Simulation summary

initially bare TiN(100), after replacing 11.2 N per nm² by 2 O each, 0.71 nm² cell by r²SCAN+rVV10 (remark: a rebuilt layer, which a real surface needn't reach) -> Q_Bader (mean, before modification) of surface Ti that ends up bonded to 1 added O 1.78 e, post-modification mean Bader charge of surface Ti bound to 1 added O 1.95 e, average initial length of the Ti–N back bonds left unbroken by the modification, for surface Ti atoms that bond to 1 added O 2.110 angstrom, post-modification average Ti–N back-bond distance (unbroken bonds) at surface Ti sites with 1 added O 2.116 angstrom
amorphous phase of In-Ga-Zn-O with 5:1:6 cation stoichiometry, Zn atom (bonded to 5 O at 1.94 to 2.47 Å), sample 3, generated by quenching, no defect introduced by r²SCAN with semicore states (remark: such values missed their lab check; a learned potential made the glass) -> ⁶⁷Zn quadrupolar coupling constant C_Q 18.3 MHz
dissociation step *RuO3(OH) → *RuO3 + *OH on the (10-11) facet of Ru by harmonic transition-state theory on rev-vdW-DF2 (remark: this method missed its lab check on barriers; a bond is so stretched that an adsorbate may be little more than its pieces) -> base-10 logarithm of the forward reaction rate constant in s⁻¹ at 200 °C 9.2, base-10 logarithm of the forward reaction rate constant in s⁻¹ at 300 °C 10.0, base-10 logarithm of the forward reaction rate constant in s⁻¹ at 400 °C 10.6
amorphous In-Zn mixed oxide with a molar In-to-Zn ratio of 2:1, In atom (neighbours O at 2.05, 2.15, 2.17 and 2.24 Å; H at 1.92 Å; nearest metal In at 3.11 Å; 1.92 Å from the defect) at an O vacancy holding one H (charge -1; as H on metal; the missing O was bonded to 3 In; nearest metals In at 2.0 Å, In at 2.0 Å, In at 2.2 Å, In at 3.3 Å and In at 3.8 Å) by HSE06 ΔSCF on r²SCAN geometries (remark: not checked against measurements; a learned potential made the glass; the structure isn't a minimum in HSE06; it may ionize in a larger cell; metals trap two of the electrons, and in HSE06 such forms are almost never as stable as charge +1; includes a lasting rearrangement of the glass; without the cell's charged background, about 0.2 eV higher per unit of positive charge) -> XPS chemical shift ΔE_b of the In 3d level relative to its mean in the defect-free film 0.11 eV
Au(111) with 3.4×10¹⁴ Br/cm² on its terrace, etch step *AuBr + *Br → AuBr2(g) (the Au is an adatom, and takes Br from the terrace), surface unit cell of 1.16 nm² by RPBE//r²SCAN+rVV10 (remark: not checked against measurements) -> activation barrier 0.02 eV, activation energy of the reverse reaction, measured from the adsorbed products 0.66 eV
amorphous InGaZnO4 with a low mass density of 5.24 g cm⁻³, O atom (bonded to 1 In, 1 Ga and 1 Zn; to 1 In and 2 Ga without the defect; 2.16 Å from the defect) at an O vacancy (charge +2; the missing O was bonded to 1 Ga and 3 Zn; nearest metals Zn at 1.8 Å, Ga at 2.0 Å, Zn at 2.8 Å, Zn at 2.8 Å and In at 3.5 Å) by r²SCAN (remark: such values missed their lab check; a learned potential made the glass; includes a lasting rearrangement of the glass) -> nuclear quadrupole coupling constant C_Q of ¹⁷O 5.20 MHz, EFG tensor asymmetry 0.35
gaseous ZrCl3(C2H4), name: trichloro(ethylene)zirconium by ωB97M-V//ωB97X-D3(BJ) (remark: not checked against measurements) -> adiabatic ionization energy (AIE) 7.18 eV
RhAl (Pm-3m), interstitial C by r²SCAN -> relaxation volume in a 216-site supercell 11.8 Å3, minimum interatomic distance between the defect atom and Al 1.85 angstrom, net atomic charge of the C defect atom from Bader analysis -1.77 e
c-silicon, substitutional Co impurity (Co_Si), charge -1, spin 1, about Cs symmetry, nucleus: Si with 1 Co at 2.31 Å and 3 Si at 2.34 to 2.35 Å, 2.31 Å from the atom with the most spin by r²SCAN on HSE06 geometries (remark: the isotropic part lacks core polarization) -> ²⁹Si Fermi contact term -16.9 MHz, anisotropic ²⁹Si hyperfine constant b (A∥ = a + 2b) -4.77 MHz
SiCl2OH adsorbed on Si-terminated t-MoSi2(112) by r²SCAN+rVV10//rev-vdW-DF2 (remark: the same calculation in rev-vdW-DF2 missed its lab check) -> energy of formation from H2O(g), SiH4(g), HCl(g) and H2(g) -3.75 eV
gas-phase dissociative ionization e⁻ + GaH3(OMe2) → GaH3⁺ (as loosely held pieces) + Me2O + 2 e⁻ by PBE0-D3(BJ)//ωB97X-D3(BJ) (remark: not checked against measurements) -> thermodynamic threshold energy at 0 K 10.70 eV
rutile tin dioxide, C-for-O substitution (C_O), q = +4, C relaxed off-site to a vacancy–interstitial-like geometry, no electron–phonon scattering, isotropic average by HSE06 (partly with r²SCAN force constants) + T-matrix and Boltzmann transport (remark: the same calculation in r2SCAN missed its lab check on dopants that give free carriers; the defect's scattering is probably a little low; rough, as a distortion around the defect is nearly unstable) -> critical defect density n_c for a 10% loss of lattice thermal conductivity (LTC) at 300 K 4e+18 cm^-3, critical defect density n_c for a 50% loss of lattice thermal conductivity (LTC) at 300 K 5.6e+19 cm^-3
(0001) surface of β-Si3N4 bearing 6.0 NH2 and 6.0 NH per square nanometer, band of the antisymmetric N-H stretch of weakly hydrogen-bonded NH2 bonded to Si (9 modes per cell), 1.5 nm² supercell by PBEsol (remark: not checked against measurements; rough, from few k-points) -> IR band intensity per simulation cell (sum over both field directions parallel to the surface) 310 km/mol
the reaction SiH4* → SiH3* + H* on Co/Si-terminated CoSi(100) precovered with 8.5 Cl per nm², 1.17 nm² cell by RPBE//rev-vdW-DF2 (remark: the surface itself rearranges; the reactant is unbound in this method, so this means little) -> E_a from the adsorbed reactant 1.65 eV
non-crystalline SiO2 carrying 4.1 OH per nm² of surface, C atom (in C8H18N2W; bonded to 3 H and C; one of 6 alike) of the adsorbed product of the step O-H* + O-W(NtBu)2(NMe2)* → (O)2W(NtBu)2* + HNMe2 (earlier: W(NtBu)2(NMe2)2 binds at O-H and loses NMe2 as HNMe2), at a coverage of 0.69/nm² by PBEsol ΔSCF on r²SCAN+rVV10 geometries (remark: not checked against measurements; one small patch, and a learned potential made the glass; the surface is metastable, as it has a lower form; the product may have lower forms) -> core-level C 1s binding-energy shift (relative to C bonded to 3 H and C in gaseous W(NtBu)2(NMe2)2) -0.10 eV
the gas-phase dissociation SiH2Cl⁻ → SiH2⁻ + Cl by ωB97M-V//ωB97X-D3(BJ) (remark: not checked against measurements) -> 0 K dissociation energy 4.55 eV